Within DFT (r2SCAN), He trapped at a vacancy of Si in Ni2Si (Pnma) (He next to 10 Ni) is found to have a closest He-Ni contact of 2.29 Å and an off-centre distance of helium from the closest ideal silicon site (vacated) of 0.06 Å.